At the DFT-LDA level, Pb2FeBiO6 (010) (#12) (8.5 Å slab) (remark: not the ground state) shows a CBM depth below vacuum of 5.23 eV.
At the DFT (PBEsol) level, a palladium-on-nickel substitution in Ir3Ni (#123) (1 of 8 replaced) shows an energy of substitution of 0.49 eV.